Computed values

Al2O3 on As-terminated In0.5Ga0.5As(001), O vacancy with added F (charge +1; 0.9 Å into the amorphous Al2O3 from the interface; nearest its centre are F at 0.0 Å, Al at 1.8 Å and Al at 1.9 Å) in a stack / PBEsol on HSE06 geometries (remark: atoms' shifts narrowly missed their lab check; one small model of the interface; the alloy is an ordered stand-in) / initial-state As 3d binding-energy shift caused by the defect (one atom 3.6 Å from the defect's centre): 0.21 eV / initial-state As 3d binding-energy shift caused by the defect (one atom 3.7 Å from the defect's centre): 0.25 eV / initial-state Al 2p binding-energy shift caused by the defect (one atom 3.8 Å from the defect's centre): 0.21 eV